Simulation summary

ordered Zn0.75Cd0.25S0.25Se0.5Te0.25 (Ima2) was studied in r2SCAN meta-GGA, where its hole conductivity effective mass (directional harmonic mean) equals 0.275 m₀ and its ΔH_mix relative to Cd4SSe2Te (Amm2) and Zn4SSe2Te (Amm2) equals 14.71 meV atom⁻¹.